Computed values

Crystal; Symmetry; Case; lab value; Method; Remark; Result
AlInO3; R3c, no. 161; -; -; GGA-PBEsol; -; mean atomic volume 10 Å³/atom
Na2Li2OS; R3m; -; -; GGA-PBEsol; doubtful; directional harmonic mean hole mass ⟨1/m_h*⟩⁻¹ 0.895 mₑ
VMoP2; P3m1; -; -; PET-OMat-S (machine-learned potential); -; "single-crystal elastic constant C44 196.3 GPa; Poisson's ratio (Voigt–Reuss–Hill average) 0.215; longitudinal sound velocity v_l (polycrystalline) 7.579 km/s; polycrystalline shear wave velocity 4.568 km/s; Debye temperature from elastic constants 625.4 K"
Ag2Ir5VB2; P4/mbm, no. 127; -; -; GGA-PBE; -; calculated E_g sampled on the k-grid (possibly larger than the full-zone gap, set to 0 when less than 0.1 eV) 0.00 eV
ordered In0.5Al0.5Sb; P3m1, no. 156; cell parameters taken from InGaSb2; -; GGA-PBEsol; -; calculated smallest valence-to-conduction band gap at the same k-point 0.448 eV
BiNaO2; C2/c, no. 15; +1.5% [001] uniaxial strain; -; GGA-PBE; -; electron band mass 0.44 mₑ
AuInO; P4/mmm, no. 123; -; -; GGA-PBE; -; formation energy per atom 0.0 eV/atom
PtSnS3Se; P3m1, no. 156; (0001) biaxial strain, ε = -2.4%; -; PBE+D3(BJ); -; "energy relative to the unstrained structure 14.20 meV atom⁻¹; ⟨σ_∥⟩ (tension positive) -4.576 GPa"
AlInSe3; C2/m, no. 12; +3% [100] uniaxial strain; -; SevenNet-0 (machine-learned potential); -; "energy relative to the unstrained structure 1.694 meV atom⁻¹; uniaxial stress (tension positive) 0.758 GPa"
4H-SiC; -; input structure in space group P63mc; -; PET-OMAD-S (machine-learned potential); -; energy relative to the R3m phase 0.76 meV atom⁻¹
Mo2WNbS8; P3m1, no. 156; +0.75% [1-100] uniaxial strain; -; GFN1-xTB (tight binding); -; "mean density of states in a window of roughly ±0.4 eV centred on E_F 0.237 states/eV per atom; energy relative to the unstrained structure 0.456 meV atom⁻¹; uniaxial stress (tension positive) 1.058 GPa"
TaYO4; P21, no. 4; shear strain of +3.38% between the [001] and [010] directions; unstrained TaYO4 (phase not stated): optical gap 5.0 eV (luminescence excitation spectrum); PBE0@PBE; -; calculated bandgap energy 5.7 eV
CuTaS2; P63mc, no. 186; (0001) biaxial strain, ε = -3%; -; GGA-PBE; -; "a-axis length 3.275 Å; c 13.64 Å; density 8.092 g/cm^3; nearest-neighbor distance averaged over all atoms 2.308 Å; minimum first-shell coordination distance d_min of S 2.209 Å; maximum distance from S to its first-shell neighbors 2.501 Å"
PbSbAsO6; P312; -1% biaxial strain in the (0001) plane; -; GLLB-SC; -; calculated smallest valence-to-conduction band gap at the same k-point 3.943 eV
CrZrRuN3; I4mm, no. 107; cell parameters taken from HfZrCrN3; -; GGA-PBE; -; "nearest-neighbor distance averaged over all atoms 2.139 Å; ⟨d⟩ from the Ru site to its 6 NNs 2.251 Å"
cubic BaTiO3; Pm-3m; at 4 GPa, started as I4/mcm; BaTiO3 (cubic perovskite, Pm-3m) at ambient pressure: bulk modulus 200 GPa; SevenNet-0 (machine-learned potential); -; bulk elastic modulus 177 GPa